DFT results

Q: What does RPBE give for an C guest atom in an interstitial hole of the asymmetric 64° (8 -9 1 12)/(3 2 -5 -18) grain boundary of A3 (hcp) Ru (site ranked 2 of 106 from the most stable by a learned potential, 0.8 solute atoms per nm²) (remark: not checked against measurements)?
A: The segregation energy vs. lowest-energy bulk site in Ru (E_seg < 0: bound) is -1.28 eV.